Computed values

[HLE16] rhombohedral Ba3Sc4O9 in No. 166, Mn on the Sc site (MnSc) (site 2 of 2), 1 in every 12 substituted: M_tot per cell = 4 μB, maximum local spin moment = 4.045 μB
[LDA] cubic CsKSiH6 in No. 216, In on the Si site (InSi), 1 in every 8 substituted (remark: doubtful: the moment doesn't fit the electron count, so bands are partly filled on this k-mesh): M_tot per cell = 0.500 μB, maximum local spin moment = 0.082 μB
[LDA] trirutile-type MgBi2O6, iridium atom occupying a bismuth lattice site, 1 out of 8 (remark: doubtful): M_tot per cell = 0.446 μB, maximum local spin moment = 0.223 μB
[PBEsol] triclinic BGe5N8 in No. 1, closely spaced dopants (remark: doubtful: the moment doesn't fit the electron count, so bands are partly filled on this k-mesh): M_tot per cell = 1.5 μB, maximum local spin moment = 0.315 μB
[PBEsol] 2H delafossite silver aluminum oxide, Cr on the Ag site (CrAg), 1 in every 8 substituted: M_tot per cell = 4.995 μB, maximum local spin moment = 3.346 μB
[r²SCAN+rVV10] trigonal TiPtSTe3 in No. 156, neutral Pt-on-Ti antisite (PtTi), cell size N_atoms = 24 (remark: doubtful): M_tot per cell = 0.514 μB
[r2SCAN] CuC3NH4I, neutral N vacancy in a sheet, 40-atom cell: M_tot per cell = 1 μB, maximum local spin moment = 0.146 μB
[vdW-DF2] Rb2KYF6 in P21/c, neutral F vacancy (site 2 of 3), 40-atom cell: M_tot per cell = 1 μB, maximum local spin moment = 0.295 μB
[r²SCAN+D3(BJ)] rhombohedral Cd3Sn3WO12 in No. 146, neutral vacant Sn site (VSn), cell size N_atoms = 38: M_tot per cell = 4 μB, maximum local spin moment = 0.728 μB
[r2SCAN] trigonal dicesium plutonium hexachloride in No. 164, S on the Cl site (SCl), 1 in every 18 substituted: M_tot per cell = 11 μB
[PBEsol] tetragonal KMoPO5Cl in No. 129, Si on the P site (SiP), 1 in every 4 substituted: M_tot per cell = 3 μB
[r²SCAN+rVV10] Fe3Al2Si3 in P-1, Mn substituting for Al (13-fold site), 1 in 8 (remark: doubtful): M_tot per cell = 4.001 μB, maximum local spin moment = 3.364 μB
[r2SCAN] rhombohedral K3ScCl6 in No. 148, Ti on the Sc site (TiSc), 1 in every 4 substituted: M_tot per cell = 1 μB, maximum local spin moment = 0.877 μB
[N12] tetragonal In4As3Sb in No. 121, Sn on the As site (SnAs) (site 2 of 2), 1 in every 12 substituted (remark: doubtful): M_tot per cell = 0.161 μB, maximum local spin moment = 0.028 μB
[rev-vdW-DF2+U] hexagonal delafossite ScCuO2, Gd on the Sc site (GdSc), 1 in every 8 substituted: M_tot per cell = 7 μB, maximum local spin moment = 6.834 μB
[r2SCAN] Sc4Co3Ga in P4/mmm, Zn substituting for Ga, 1 in 4 (remark: doubtful): M_tot per cell = 4.837 μB
[PBEsol] monoclinic CsHF in No. 12, neutral vacant F site (VF), cell size N_atoms = 24: M_tot per cell = 1 μB, maximum local spin moment = 0.023 μB
[mBJ] monoclinic Na2BeS2 in No. 15, P on the S site (PS), 1 in every 12 substituted: M_tot per cell = 1 μB, maximum local spin moment = 0.370 μB
[PBEsol] zircon (ZrSiO4), Ag on the Si site (AgSi), 1 in every 6 substituted: M_tot per cell = 0.999 μB, maximum local spin moment = 0.241 μB
[HISS] SbSeCl, N on the Se site (NSe) in a sheet, 1 in every 10 substituted (remark: doubtful): M_tot per cell = 1 μB
[LDA] AlSCl, neutral vacant Al site (VAl) in a sheet, cell size N_atoms = 36 (remark: doubtful): M_tot per cell = 3 μB
[vdW-DF-cx] orthorhombic YCuPbS3 in No. 62, Bi on the Pb site (BiPb), 1 in every 8 substituted: M_tot per cell = 0.994 μB, maximum local spin moment = 0.403 μB
[r²SCAN+D3(BJ)] hexagonal YHBrI in No. 187, neutral vacant Br site (VBr), cell size N_atoms = 32: M_tot per cell = 1.002 μB, maximum local spin moment = 0.143 μB
[PBEsol+SOC] Cs2AgF5 in P4/mmm, Ba substituting for Cs, 25% Ba (remark: doubtful: the cells may be in different spin or electronic states, so their differences needn't come from the stated change): M_tot per cell = 0.094 μB, maximum local spin moment = 0.038 μB